compound & symmetry & case & method & remark & result & experimental value \\
\hline
CsErS4 & P4/nbm, No. 125 & - & MACE-MPA-0 (machine-learned potential) & not the ground state & shear modulus (Hill average) 20.34 GPa; Young's modulus (Hill average) 52.58 GPa; elastic constant C11 70.34 GPa; elastic constant C12 45.02 GPa; elastic constant C13 18.12 GPa; elastic constant C33 78.50 GPa & - \\
BN & I-4m2, No. 119 & -2% biaxial strain in the (001) plane & GFN1-xTB (tight binding) & - & calculated widest gap near the Fermi level 9.864 eV; calculated gap between filled and empty levels 9.864 eV & unstrained BN (hexagonal, P63/mmc): band gap 6.4 eV (approximate) \\